Task: estimate the HSE06 ΔSCF on r2SCAN geometries result for the Ni_Y defect in cubic Y2O3 (space group Ia-3) (charge +1, on the Y site with 6 O at 2.28 Å, atom: Y with 6 O at 2.22 to 2.33 Å, 4.0 Å from the defect) (remark: such values missed their lab check, which had only other elements).
Answer: ΔE_B(Y 3d) relative to the same site in the perfect lattice 0.31 eV and ΔE_B(Y 3d) relative to the perfect-crystal Y site average 0.28 eV